DFT results

According to r²SCAN, Rh2Pt5B (space group P-6m2, no. 187) has a ρ of 17.82 g/cm^3, a decomposition energy ΔE_d (compound minus competing phases) of 17 meV per atom, a cohesive energy of 5.80 eV/atom and a density of states at the Fermi level of 1.33 per eV per atom.